DFT results

* Ru(0001) (clean surface), reaction Hf(NMe2)4 → Hf(NMe2)3* + NMe2* (Hf(NMe2)4 = tetrakis(dimethylamido)hafnium) at a full inhibitor layer of 1,2,4-triazole (bound by triazole → C2H3N3*; 3.8 per nm²), A = 1.57 nm² per cell: r2SCAN+rVV10 (remark: not checked against measurements; an unconfirmed saddle; the inhibitors move aside, over an unknown barrier) transition-state energy (relative to the separated reactants) 0.11 eV, activation barrier (from the adsorbed state) 1.05 eV, shift of the transition-state energy by the inhibitor (inhibited less uninhibited surface, each at its best site) 3.30 eV
* bare W(110), reaction Hf(NEtMe)4 → C12H31HfN4* + H* (by C-H scission; Hf(NEtMe)4 = tetrakis(ethylmethylamido)hafnium) at a full inhibitor layer of butanethiol (bound by BuSH → C4H9* + S* + ½ H2; 2.7 per nm²), 1.48 nm² cell: rev-vdW-DF2//r2SCAN+rVV10 (remark: not checked against measurements; the inhibitors move aside, over an unknown barrier) transition-state energy (relative to the separated reactants) 0.19 eV, shift of the transition-state energy by the inhibitor (inhibited less uninhibited surface, each at its best site) 3.02 eV
* amorphous SiO2 with 4.1 OH per nm², reaction [C2H3O2]* + WF6 → F* + [C2H3O2]WF5 at a full inhibitor layer of acetic acid (bound by AcOH + OH* → C2H3O2* + H2O; 3.4 per nm²), 1.45 nm² cell: r2SCAN+rVV10 (remark: not checked against measurements; an unconfirmed saddle; one patch of a glass that a learned potential made; the slab has a lower form) transition-state energy (relative to the separated reactants) 0.84 eV, activation barrier (from the adsorbed state) 1.29 eV
* amorphous HfO2 surface bearing 6.7 OH groups per nm², reaction O-H* + HfCl4 → O-HfCl3* + HCl at a full inhibitor layer of CF3COOH (bound by CF3COOH + OH* → C2O2F3* + H2O; 4.2 per nm²), less one molecule per cell,, A = 1.19 nm² per cell: optB88-vdW//r2SCAN+rVV10 (remark: not checked against measurements; from a constrained structure, not a true saddle; one patch of a glass that a learned potential made; the products lie above the transition state) transition-state energy (relative to the separated reactants) -0.16 eV, shift of the transition-state energy by the inhibitor (inhibited less uninhibited surface, each at its best site) 1.33 eV
* β-Si3N4(0001) with 6.0 OH/nm² and 6.0 NH/nm², reaction O-[C3H9Si]* + MoO2Cl2 → O-MoOCl2(O[C3H9Si])* at a full inhibitor layer of (dimethylamino)trimethylsilane (bound by SiMe3(NMe2) + H* → SiC3H9* + C2H7N; 2.0 per nm²), less one molecule per cell,, A = 1.50 nm² per cell: rev-vdW-DF2//r2SCAN+rVV10 (remark: not checked against measurements; an unconfirmed saddle; the slab has a lower form) transition-state energy (relative to the separated reactants) 1.97 eV, activation barrier (from the adsorbed state) 2.50 eV
* amorphous Al2O3 surface bearing 7.2 OH groups per nm², reaction MoCl5 → MoCl4* + Cl* at a full inhibitor layer of bis(dimethylamino)dimethylsilane (bound by SiMe2(NMe2)2 + H* → SiC4H12N* + C2H7N; 1.8 per nm²), less one molecule per cell,, A = 1.11 nm² per cell: rev-vdW-DF2//r2SCAN+rVV10 (remark: not checked against measurements; one patch of a glass that a learned potential made; the slab has a lower form) transition-state energy (relative to the separated reactants) -0.76 eV, activation barrier (from the adsorbed state) 0.73 eV, shift of the transition-state energy by the inhibitor (inhibited less uninhibited surface, each at its best site) 0.65 eV, reaction energy (from the separated reactants to the adsorbed products) -1.17 eV
* bare TiN(100), reaction Ru(EtCp)(dmpd) → Ru(dmpd)* + EtCp* (Ru(EtCp)(dmpd) = (2,4-dimethylpentadienyl)(ethylcyclopentadienyl)ruthenium) at a full inhibitor layer of butanal (bound by butanal → C4H7O* + ½ H2; 5.6 per nm²), less one molecule per cell,, 1.78 nm² cell: rev-vdW-DF2//r2SCAN+rVV10 (remark: not checked against measurements; a structure isn't fully relaxed; a surface atom is drawn up, over an unknown barrier; from a constrained structure, not a true saddle; its electronic state is in doubt) transition-state energy (relative to the separated reactants) 6.49 eV, activation barrier (from the adsorbed state) 7.07 eV, shift of the transition-state energy by the inhibitor (inhibited less uninhibited surface, each at its best site) 5.87 eV